Calculated properties

Q: What does PBEsol (partly with r²SCAN force constants) + T-matrix and Boltzmann transport give for a Mg(Si) center in β-carborundum (-2 charge state, 1 × 10²⁰ defects per cm³, excluding phonon scattering by free carriers) (remark: the same calculation in r2SCAN missed its lab check on dopants that give free carriers; the defect's scattering is probably a little low; may not be converged in the phonon mesh)?
A: The κ_lat at 300 K with the defect modeled as a pure force-constant perturbation is 303 W/(m K).